Calculated properties

compound & system & functional & highest occupied level of the slab relative to the vacuum level before the reaction [eV] & lowest unoccupied energy level of the starting slab with respect to vacuum [eV] & change in outward dipole moment per cell from the initial surface to the transition state [e Å] \\
\hline
SiO2(101) (α-cristobalite, 4.9 single silanols/nm²) & reaction O-GaEt2* + H2 → O-GaHEt* + C2H6 (co-reactant's ligand exchange; following O-H* + GaEt3 → O-GaEt2* + C2H6; the grafted Ga is bonded to one O and one OH of the surface), simulation cell of area 1.63 nm² & r²SCAN+rVV10 & -6.14 & -1.47 & 0.20 \\